Mg2BeHgZn2Te3S3 (P1) by r²SCAN+D4 (remark: doubtful: it includes the strain energy of another functional's geometry) => enthalpy of mixing ΔH_mix from the C2 end members Mg2BeHgZn2Te6 and Mg2BeHgZn2S6 39.97 meV atom⁻¹
Sc2PbSnO6 (R3), biaxially strained by +3% in the (0001) plane, cell otherwise fixed by r2SCAN (remark: without LO-TO splitting) => ω_max(Γ) 609 cm⁻¹
In4NAs3 (Pmm2) by optB88-vdW => volume per atom 25.9 Å³ per atom
V3Mn6AlGa2 (Immm) by r2SCAN (remark: doubtful) => magnetization M 1.09 Bohr magnetons per atom
LuCuGe (P63/mmc) by r²SCAN+SOC => near-Fermi-level density of states (DOS, window half-width ≈ 0.2 eV) 0.265 states/eV per atom
TiTaMnNi (F-43m) by r2SCAN => ρ 10.39 g/cm^3, mean nearest-neighbour distance 2.610 Å, unit-cell parameter a 6.027 Å, ⟨d⟩ from the Ni site to its 8 NNs 2.610 Å
Sn2PbSi5 (P-42m) by TM => volume per atom 25.3 Å³ per atom
Ba4RhAsCl2 (P2/m) by r²SCAN+D3(BJ) (remark: doubtful) => mean clamped-ion dielectric constant 6.444, isotropically averaged refractive index n(λ → ∞) 2.538
ScAlB4 (P6/mmm), 1 + 1 superlattice by PBEsol => heat of formation -0.49 eV atom⁻¹
YGa3Al2 (P-3m1) by WC => volume per atom 18.4 Å³ per atom
SrPtGa3 (I4mm) by PBEsol => incompressibility 78 GPa
Ti2InC MAX phase, ε_biax = +3.6% in the (10-10) plane by HSE06 => calculated bandgap energy 0.00 eV [experimental value: unstrained Ti2InC (P63/mmc): band gap 0 eV (a metal, no gap)]
La2TiInO6 (R-3) by r2SCAN => average electron effective mass 1.80 mₑ
Ag2Ga2SSe3 (C2), +0.8% biaxial strain in the (001) plane by LDA => calculated minimum direct band gap 0.445 eV
rock-salt PbSe by HSE06 (remark: without LO-TO splitting) => ω_max(Γ) 28 cm⁻¹ [experimental value: zone-centre TO phonon 5.5 meV (rock-salt)]
In2GaAsSb2 (P-4m2), 2 GPa by HISS => calculated minimum direct band gap 0.766 eV
Pb3CdSn2Te6 (Amm2) by r2SCAN => volume per atom 33.1 Å³ per atom
YAu4In (Cmmm) by r2SCAN => resistivity ρ at 300 K 23.0 uOhm cm
Ca2GeSiN4 (I-4) by PBEsol => lowest q = 0 optical phonon frequency ν_opt (minus sign if imaginary) 148.7 cm⁻¹, mean clamped-ion dielectric constant 5.362, isotropically averaged refractive index n(λ → ∞) 2.316, optical birefringence (extraordinary minus ordinary) -0.054
TiS (P63/mmc) by r2SCAN (remark: without LO-TO splitting) => ω_max(Γ) 344 cm⁻¹
A15 V3Sb by PBEsol+DMFT => highest long-lived on-site d-electron moment in the paramagnetic (PM) phase 0.164 μB, largest unscreened (instantaneous) d-shell local moment 1.907 μB, mass enhancement factor 1.303
Ba3TaN3 (Cmcm) by LDA (remark: doubtful: it includes the strain energy of another functional's geometry) => heat of formation -1.04 eV atom⁻¹
hexagonal Co2Ge by r²SCAN+rVV10 => calculated bandgap energy 0.00 eV [experimental value: band gap 0 eV (hexagonal, metallic, no gap)]
Cs3LaLu2S6 (Cm) by HSE06 (remark: doubtful: it includes the strain energy of another functional's geometry) => heat of formation -1.97 eV atom⁻¹
Hf2V3Co (R-3m), -2% [11-20] uniaxial strain by PBEsol (remark: without LO-TO splitting) => ω_max(Γ) 333 cm⁻¹
Be2Hg4TeSe5 (Cm) by HSE06 => calculated bandgap energy 1.01 eV
ZrTa2Nb3 (P4/mmm) by rev-vdW-DF2 => volume per atom 18.6 Å³ per atom
NiAu2CuSn2 (Immm), +2.25% [001] uniaxial strain by r²SCAN+SOC => calculated bandgap energy 0.00 eV
RbY2CsS4 (P-6m2) by PET-OMAD-S (machine-learned potential) => arithmetic mean of the Voigt and Reuss shear moduli 27.98 GPa, Hill-averaged Young's modulus 69.36 GPa, C11 81.10 GPa, C12 25.51 GPa, C13 25.53 GPa, C33 83.59 GPa
WTiC2 (P31m) by HSE06 => near-Fermi-level density of states (DOS, window half-width ≈ 0.4 eV) 0.289 states/eV per atom, arithmetic mean of the Voigt and Reuss shear moduli 96.60 GPa, Hill-averaged Young's modulus 258.1 GPa, C11 344.0 GPa, C12 207.0 GPa, C13 189.4 GPa
MgNiO2 (I41/amd), ε_biax = +2% in the (001) plane by r2SCAN (remark: not the ground state) => maximum local spin moment 1.687 μB, strain energy 8.216 meV atom⁻¹, mean in-plane normal stress in the tension-positive convention 6.809 GPa
scheelite SrWO4 by r2SCAN => calculated bandgap energy 4.97 eV